When the aqueous cleavage of the Si-Ge bond of Si(OH)3-GeH3 (a cluster model of SiGe) by acid hydrolysis with H3O⁺ (3 further explicit waters, etchant at 1 mol/L, associative path) is calculated with LC-ωPBE-D3(BJ)/SMD//B3LYP-D4 (remark: this method missed its lab check; probably too high, as the hydronium must stay beside the bond; ωB97M-V's barriers for Ge and SiGe are far above those from measured etch rates), the Gibbs free energy barrier at 25 °C (largest rise from the reactants or any preceding minimum) is 141.4 kJ mol⁻¹ and the log10 k (Eyring, per bond, k in s⁻¹, 25 °C, 1 M etchant) is -12.0.
We ran ωB97M-V/SMD//B3LYP-D4 on zinc–oxygen bond breaking in Zn(OH)(H₂O)₂–OSn(OH)₃ on reaction with HF in water (cluster model of an oxide of indium, gallium, zinc or tin, for example IGZO or ITO) (extra explicit waters: 3, etchant: 1 M, path: new group binds to the metal first) (remark: this method missed its lab check; the metal has fewer neighbors than in many solids, so may react far more easily than its film; the metal may hold too few waters; ωB97M-V's barriers on metals are below measured ones; forms with a further bridge, which can be much lower, were left out) and found that its Gibbs free energy barrier at 25 °C (largest rise from the reactants or any preceding minimum) is 41.9 kJ mol⁻¹ and its log10 k (Eyring, per bond, k in s⁻¹, 25 °C, 1 M etchant) is 5.4.
When OH⁻-induced rupture of the Si–H bond of SiH₂(OH)-H in aqueous media (3 extra explicit H2O, [etchant] = 1 M, associative pathway) is calculated with PBE0-D3(BJ)/SMD//B3LYP-D4 (remark: this method missed its lab check), the Gibbs free energy barrier at 25 °C (largest rise from the reactants or any preceding minimum) is 55.9 kJ mol⁻¹ and the log10 k (Eyring, per bond, k in s⁻¹, 25 °C, 1 M etchant) is 3.0.
When the aqueous oxidation of the Si-C bond of Si(OSiH3)2(OH)-CH3 (a cluster model of a low-k organosilicate) by H2O2 (3 further explicit waters, etchant at 1 mol/L, multistep oxidation) is calculated with LC-ωPBE-D3(BJ)/SMD//B3LYP-D4 (remark: this method missed its lab check), the Gibbs free energy barrier at 25 °C (largest rise from the reactants or any preceding minimum) is 199.8 kJ mol⁻¹ and the log10 k (Eyring, per bond, k in s⁻¹, 25 °C, 1 M etchant) is -22.2.